{"compound": "tetragonal ordered CuAl0.5Ga0.5S2", "space_group": "I-4, #82", "system": "-3% biaxial strain in the (001) plane", "method": "PBE+D3", "theoretical minimum direct energy gap [eV]": 1.270}
{"compound": "rhombohedral LiInPI", "space_group": "R3m, #160", "method": "optB88-vdW", "theoretical minimum direct energy gap [eV]": 1.042}